{"formula": "Cu3 O8 P2", "sg": "R3", "case": "silicon incorporated on the phosphorus sublattice (SiP) (site 2 of 2), 1 in 4", "xc": "DFT-PBEsol", "remark": "not the ground state", "ΔE_sub [eV]": 0.65}
{"formula": "Al2 B2 Ca1 O7", "sg": "R32", "case": "indium incorporated on the aluminum sublattice (InAl), 1 in 8", "xc": "DFT (LDA)", "remark": "doubtful: it includes the strain energy of another functional's geometry", "ΔE_sub [eV]": 4.88}
{"formula": "Hf2 O8 Ti1 W1", "sg": "Pm", "case": "niobium incorporated on the hafnium sublattice (NbHf) (site 1 of 2), 1 in 4", "xc": "hybrid DFT (HSE06)", "remark": "doubtful", "ΔE_sub [eV]": 3.00}
{"formula": "Al2 Sn4 Sr3", "sg": "C2/m", "case": "indium incorporated on the aluminum sublattice (InAl), 1 in 6", "xc": "WC", "remark": "doubtful: it includes the strain energy of another functional's geometry", "ΔE_sub [eV]": 0.02}
{"formula": "La5 Pb3 S1", "sg": "P63/mcm", "case": "gallium incorporated on the lead sublattice (GaPb), 1 in 12", "xc": "hybrid DFT (HSE06)", "ΔE_sub [eV]": 0.81}
{"formula": "chalcostibite CuSbS2", "sg": "Pnma", "case": "carbon incorporated on the sulfur sublattice (CS) (3-fold site), 1 in 16", "xc": "hybrid DFT (HSE06)", "ΔE_sub [eV]": 5.15}
{"formula": "Ag1 F4 Pd1", "sg": "C2/c", "case": "chlorine incorporated on the fluorine sublattice (ClF) (2-fold site), 1 in 16", "xc": "OFR2", "remark": "doubtful: it includes the strain energy of another functional's geometry", "ΔE_sub [eV]": 0.78}
{"formula": "Al1 Co1 Pt1 Ti1", "sg": "R3m", "case": "niobium incorporated on the titanium sublattice (NbTi), 1 in 8", "xc": "SevenNet-l3i5 (machine-learned potential)", "ΔE_sub [eV]": 1.01}